Computed values

We ran HSE06 ΔSCF on r²SCAN+rVV10 geometries on an I atom (bonded to Hf) of intact adsorbed HfI4 on hydroxylated anatase TiO₂(001) surface (4.7 terminal OH/nm²) (coverage 0.78 per nm²) (remark: its lab check passed, but had no case like this; the real surface's full reconstruction is left out) and found that its core-level I 3d5/2 binding energy (from the vacuum level of the adsorbate-free surface, calibrated to one measured line) is 624.55 eV.
When an I atom (bonded to Si; accepting an H bond from O) of intact adsorbed SiH2I2 on hydroxylated wurtzite ZnO(0001), with 5.6 bridging OH per nm² (coverage 0.92 per nm²) is calculated with PBEsol ΔSCF on r²SCAN+rVV10 geometries (remark: its lab check passed, but had no case like this; the slab has an unscreened polarization field; the slab's own field lowers the top's lines by roughly 0.2 eV against the substrate's; at best metastable, as a reacted form is lower; a bond of the surface opens), the core-level I 3d5/2 binding energy (from the vacuum level of the adsorbate-free surface, calibrated to one measured line) is 621.92 eV.